DFT results

| Crystal | Symmetry | System | Method | Result |
|---|---|---|---|---|
| hafnium oxysulfide | P2_13 | ε_[001] = +1.5%, uniaxial | r2SCAN | theoretical smallest valence-to-conduction band gap at the same k-point 3.987 eV |
| K2MnGeF6 | R-3 | under biaxial strain of -2% in the (0001) plane | PBEsol | maximum site-projected spin moment 4.498 μ_B; strain energy per atom 3.986 meV atom⁻¹; average in-plane stress (tensile positive) -1.821 GPa |
| Sc4PdCu2Ga | R-3m | under biaxial strain of +0.5% in the (11-20) plane | PBEsol | atomic volume 17 Å³/atom |
| Co3AgCu4In4 | P3m1 | - | PBEsol | density of states N(E) averaged over approximately E_F ± 0.4 eV 0.846 states/eV per atom; degree of spin polarisation around E_F -39.29 %; maximum site-projected spin moment 1.135 μ_B |